Simulation summary

rev-vdW-DF2 run on adsorbate-free β-phase Ga2O3(010), ordered monolayer of the thiol C10H5F17S (R-SH → RS* + H*, R = 1H,1H,2H,2H-perfluorodecyl, H* on a surface anion), 2.91 molecules per nm², 2 per cell (remark: this kind of calculation missed its lab check; such tilts were far too large) finished: mean chain tilt from the substrate normal = 44.5 deg
PBEsol ΔSCF on r²SCAN+rVV10 geometries run on clean Ge(100)-p(2×2) with buckled dimers, C atom (bonded to O and Co; one of 2 alike) of intact adsorbed CoCp(CO)2, coverage 0.78 per nm² (remark: not checked against measurements; less sure, as electrons probably drifted into a level that the hole pulls down) finished: core-level C 1s binding-energy shift (relative to C bonded to O and Co in gaseous CoCp(CO)2) = -0.39 eV
HSE06 on r²SCAN geometries run on Sn-doped cubic BN (F-43m) with 3.12% of the B sites substituted (2.7×10²¹ cm⁻³), periodic array of neutral dopants, at the undoped r2SCAN lattice, no spin-orbit coupling (remark: not checked against measurements) finished: EF − EC (rigid-band approximation, undoped host at the same electron concentration) = 0.762 eV, D(EF) for rigid bands of the pure host at matched electron density = 5.7e+21 per eV per cm³
ωB97M-V/SMD//B3LYP-D4 run on breaking of the silicon–silicon bond in Si(OH)3-Si(GeH3)3 (a molecular model of SiGe) by the HF2⁻ ion in water, 3 further explicit waters, etchant at 1 mol/L, associative path (remark: this method missed its lab check; the change with temperature is unreliable) finished: ΔG‡(80 °C, largest rise from reactants or any earlier minimum) = 60.4 kJ/mol, log10 of the per-bond transition state theory rate in s⁻¹ at 80 °C in 1 M etchant = 3.9
r²SCAN + T-matrix and Boltzmann transport run on sapphire (aluminium oxide), hydrogen on the oxygen site (H_{O}), charge -2, 1 unpaired electron, H relaxed off the site, like an interstitial beside a vacancy, no free-carrier scattering, 1e20 defects/cm³, averaged over directions (remark: this method missed its lab check on dopants that give free carriers; the defect's scattering is probably a little low; leaves out scattering by the defect's spin or reorientation) finished: lattice thermal conductivity κL at 300 K including only the force-constant perturbation of the defect = 24.8 W/m·K
harmonic transition-state theory on rev-vdW-DF2 run on the reaction SiH3Cl* → SiH2Cl* + H* on Ru/Si-terminated CsCl-type RuSi(110) precovered with 2.1 tmm per nm², 0.97 nm² cell, tmm: trimethylenemethane (remark: this method missed its lab check on clean surfaces' barriers) finished: log10(k_rev/s⁻¹) at 300 °C, per site at unit coverages = 9.1, decadic logarithm of the reactive sticking coefficient at 300 °C in the absence of blocking by the layer = 0.0
r²SCAN run on amorphous indium gallium oxide with an atomic In:Ga ratio of 1:5, Ga atom (bonded to 4 O; 3.38 Å from the defect) at an O vacancy holding one H (charge -1; as H on metal; the missing O was bonded to 1 In and 2 Ga; nearest metals Ga at 1.4 Å, Ga at 1.6 Å, In at 2.4 Å, Ga at 2.9 Å and Ga at 3.4 Å) (remark: such values missed their lab check; a learned potential made the glass; metals trap two of the electrons, and in HSE06 such forms are almost never as stable as charge +1) finished: nuclear quadrupole coupling constant C_Q of ⁷¹Ga = 11.6 MHz, EFG tensor asymmetry = 0.36
r²SCAN on HSE06 geometries run on diamond cubic Si in Fd-3m, Au on Si's site next to interstitial Na, charge +1, spin 1/2, about Cs symmetry, nucleus: Si with 4 Si at 2.35 to 2.44 Å and 1 Na at 2.79 Å, 4.55 Å from the atom with the most spin, mean of 2 alike (remark: the ground state is unsure; the isotropic part lacks core polarization) finished: Si-29 contact hyperfine constant = -12.8 MHz, A_dip(²⁹Si) (A∥ = A_iso + 2A_dip) = -2.85 MHz
transition-state theory on r²SCAN+rVV10 with PBEsol's prefactor run on isolated Co adatom on Cu(111) with 25% Ru in the top layer (remark: not checked against measurements; the slab's magnetism may be an artefact; the added element's arrangement is assumed) finished: hopping rate per path in the easiest direction at 25 °C = 8.9e+06 s⁻¹, hopping rate per path in the easiest direction at 100 °C = 1.1e+08 s⁻¹, hopping rate per path in the easiest direction at 250 °C = 2e+09 s⁻¹, hopping rate per path in the easiest direction at 400 °C = 9.7e+09 s⁻¹
HSE06-D3(BJ)//r²SCAN+rVV10 run on anatase TiO2(001) surface hydroxylated with 4.7 singly coordinated (terminal) OH per nm², reaction O-Ti(C5Me5)(OMe)2* + H2O → O-Ti(C5Me5)(OH)(OMe)* + MeOH (co-reactant's ligand exchange; following O-H* + Ti(C5Me5)(OMe)3 → O-Ti(C5Me5)(OMe)2* + MeOH; the grafted Ti is bonded to one O of the surface), 1.28 nm² cell (remark: not checked against measurements) finished: reactant adsorption energy (negative if bound) = -0.81 eV, reaction energy ΔE, separated reactants → separated products = 0.04 eV, energy of reaction from isolated reactants to adsorbed products, before any product desorbs = -0.04 eV, E_des (product) = 0.08 eV
r²SCAN+rVV10 run on Si0.5Ge0.5(100)(2×1) with two F per dimer (one on each atom), etch step (*Si)GeF3 + *Ge-F → *Si + *Ge + GeF4(g) (GeF4 leaving, with a neighbour's F; once the site has reacted with 2 F2), at the Ge that starts bonded to F at 1.70, F at 1.76, F at 1.76, F at 2.27 and Si at 2.37 Å, whose 2.37 Å bond breaks, 1.22 nm² cell (remark: this method missed its lab check on barriers; a higher saddle may lie on the way; may include the relief of strain in an etched pit; one random arrangement of the alloy; the saddle covers only a later part of the step; the saddle covers only part of the step) finished: reverse activation energy relative to the adsorbed products = 0.47 eV
r²SCAN ΔSCF on HSE06 geometries run on Si3N4 on the polar faces of GaN, Si atom (bonded to 4 N at 1.68 to 1.96 Å; 2.4 Å from the defect's centre; 4.9 Å into the amorphous Si3N4 from the interface at the Ga face (0001) of GaN) at an N vacancy (charge +3; 3.7 Å into the amorphous Si3N4 from the interface at the Ga face (0001) of GaN) in a stack (remark: atoms' shifts narrowly missed their lab check; one small model of the interface; includes a wider rearrangement of the stack; a bond of the stack has broken; a lower structure may be missing; the frozen core made Si's shifts 12% too large in test molecules) finished: ΔBE (Si 2p, same atom, with defect minus without) = 1.35 eV